Calculated properties

Formula & Space group & Theory & Result \\
\hline
PtNi$_5$ & C2/m, monoclinic & DFT (r2SCAN) & magnetization M 0.68 μB/atom \\
FeTiSi$_2$ & Pbam, orthorhombic & DFT (r2SCAN) & unscreened Drude plasma energy 1.42 eV; minimum Drude plasma frequency over polarization directions 1.08 eV; first (lowest) plasmon energy 20.17 eV; percentage of solar radiation absorbed by an opaque slab 48 %; T$_{vis}$ of a 10 nm film 24 %; spectral width of the indefinite-permittivity range 0.00 eV \\
Cu$_5$Rh & C2/m, monoclinic & DFT (r2SCAN) & mean imaginary part of the interband dielectric function from 800 to 2500 nm 42 \\
AlBe$_2$RbF$_8$ & R$\bar{3}$m, rhombohedral & DFT (r2SCAN) & conduction-band effective mass 0.62 m₀ \\
ScAgZn4 & F-43m & DFT (r2SCAN) & interband ε$_2$ at 0.5 eV 78; interband ε$_2$ at 0.75 eV 20; interband ε$_2$ at 1 eV 28; interband ε$_2$ at 1.25 eV 29; interband ε$_2$ at 1.5 eV 41; interband ε$_2$ at 2 eV 17 \\
La4Rh3Pt & Pmm2 & DFT (r2SCAN) & incompressibility 83 GPa \\
La2Mg6Ge3 & P-62m & DFT (r2SCAN) & volume per atom 23.5 Å³/atom \\
VMoSe2S2 & P-6m2 & r2SCAN+rVV10 & S quadrupolar coupling constant C$_Q$ (absolute value) 8.69 MHz; highest nuclear quadrupole resonance frequency of sulfur 4.34 MHz \\